β-Ga2O3 (space group C2/m), substitutional F impurity at the O site complexed with a substitutional Zn impurity at the Ga site, charge 0, on the O site with 3 Ga at 1.84 to 1.94 Å and the Ga site with 4 O at 1.84 to 1.87 Å, atom: F with 2 Ga at 2.06 Å, 1 Zn at 2.09 Å and 1 O at 2.57 Å, part of the defect by PBEsol ΔSCF on r²SCAN geometries (remark: such values missed their lab check, which had only other elements) -> F 1s binding energy minus that of fluorine substituting for oxygen in charge state +1 -0.82 eV
alpha-Al2O3 (space group R-3c), C on O's site next to Y on Al's site, charge -1, spin 1/2, about C1 symmetry by HSE06 -> total aluminum spin population 0.03 electrons, total carbon spin population 0.76 electrons, total oxygen spin population 0.14 electrons, total yttrium spin population 0.07 electrons
monoclinic ZrO2 (space group P21/c), substitutional F impurity at the O site complexed with F in an interstitial position, charge -1, spin 1/2, on the O site with 3 Zr at a mean 2.09 Å, about C1 symmetry, nucleus: Zr with 7 O at 2.07 to 2.32 Å, 3.37 Å from the atom with the most spin by r²SCAN on HSE06 geometries (remark: hardly checked against measurements for such a metal; the orbital term is left out, and may be large; the isotropic part lacks core polarization; in a test radical the isotropic part was over 25% off the all-electron value) -> ⁹¹Zr anisotropic hyperfine coupling constant b (A∥ = a + 2b) 2.49 MHz
solid Pt(C8H5F3NO)2 (C8H5F3NO has SMILES [O-]C(=Cc1ccccn1)C(F)(F)F), molecular solid, space group: P-1, formula units per primitive cell: 2 by rev-vdW-DF2 (remark: this method missed its lab check on differences between like compounds) -> zero-point contribution to ΔH_sub -2.2 kJ mol⁻¹
a 3-atom Re cluster on bare θ-TaN(0001), ending in Ta, lowest form found, unreacted with the surface by PBEsol (remark: the same calculation in r2SCAN+rVV10 missed its lab check) -> average adatom–adatom binding energy per atom of the cluster, isolated-adatom reference (positive = attractive) 0.08 eV, ΔE for detaching one adatom to infinite separation on the surface 0.31 eV, formation energy per atom relative to the bulk metal 1.08 eV, per-atom atomization energy of the supported cluster, to free atoms and the bare surface 7.71 eV
SiHCl3* → SiCl3* + H* on Ni/Si-terminated NiSi(111) with 1.9 acac per nm², 1.54 nm² cell, acac: acetylacetonate by rev-vdW-DF2 (remark: this method missed its lab check on clean surfaces' barriers; the clean surface's cell may differ in width) -> difference in gas-referenced transition-state energy between the covered and clean surfaces (covered − clean) 0.05 eV
oxygen vacancy in amorphous In–Ga–Zn–O (In:Ga:Zn = 1:3:2), 32 sampled electron trap sites, EF at the CBM by HSE06 (remark: a learned potential made the glass; not checked against measurements) -> percentage of sites with q = +2 as the lowest-energy charge state 16 %
NH2 adsorbed on GaAs(100)-(2×2), ending in As-S pairs, coverage 0.78 per nm², intact by r²SCAN+rVV10 (remark: a bond of the surface opens) -> length of the shortest adsorbate-to-surface N-As bond 1.85 Å, largest change in N–H bond distance upon adsorption -0.014 Å